Simulation summary

Formula	Symmetry	System	Functional	E_strained − E_unstrained [meV per atom]	Average of the two in-plane principal stresses (tension taken as positive) [GPa]
W2MoO9	Cmmm	ε_biax = +1.5% in the (100) plane	PBEsol	9.444	6.907